ωB97M-V/SMD//B3LYP-D4 predicts that the wet-etch step in which HF and H3O⁺ in water jointly break the Si-O bond of the SiO2 cluster model Si(OSiH3)2F-OSiH3 (3 further explicit waters, etchant at 1 mol/L, its parts already together, associative path) (remark: this method missed its lab check) has an Eel(TS2, H transfer) − Eel(separated reactants) of -26.6 kJ mol⁻¹ and a ΔE_elec of the adduct intermediate Int3 vs. separated reactants of -30.1 kJ mol⁻¹.